DFT results

Mo2IrPt5 in Amm2, +2% biaxial strain in the (001) plane; GGA-PBEsol; N(E) within ~0.2 eV of EF 0.806 states/eV per atom; elastic strain energy 17.74 meV/atom; average in-plane normal stress (+ tensile, − compressive) 9.425 GPa
Al2Ni3PdZr2 in P3m1, trigonal; r2SCAN-L (remark: doubtful: the average over energy may be far from the value at the Fermi level itself, and can even change the other way); N(E) within ~0.2 eV of EF 0.668 states/eV per atom
Al2NiV2B2 in Cmmm, orthorhombic; OFR2; N(E) within ~0.2 eV of EF 0.623 states/eV per atom
PdTa in P4/nmm, tetragonal, uniaxial strain ε = +1% along [100]; HSE; N(E) within ~0.2 eV of EF 0.341 states/eV per atom; mean Fermi speed 7.072 10⁵ m/s
Cu2InSn in Pmmn, started as P21/m; HSE; N(E) within ~0.2 eV of EF 0.288 states/eV per atom; relative energy E_rel (reference: Pmmn structure) 0.00 meV/atom
ZrNiSn in Cmcm; r2SCAN+D3(BJ); N(E) within ~0.2 eV of EF 0.716 states/eV per atom
Pt3Ni4Cu in I4/mmm, at 10 GPa; GGA-PBEsol; N(E) within ~0.2 eV of EF 1.588 states/eV per atom; spin polarization near the Fermi level -36.74 %; maximum atom-resolved spin moment 0.470 μ_B; atomic orbital magnetic moment (most magnetic element) 0.016 μ_B
CoNi5 in P-62m, +2% biaxial strain in the (0001) plane, other dimensions held; GGA-PBEsol; N(E) within ~0.2 eV of EF 1.590 states/eV per atom; spin polarization near the Fermi level -79.80 %; maximum atom-resolved spin moment 1.820 μ_B; elastic strain energy 12.71 meV/atom; average in-plane normal stress (+ tensile, − compressive) 9.590 GPa